DFT results

compound	space group	case	method	remark	net magnetization [Bohr magnetons per atom]
MgPt2Ni	P4/mmm	spins alternating (001) planes	DFT-PBEsol	doubtful	0.2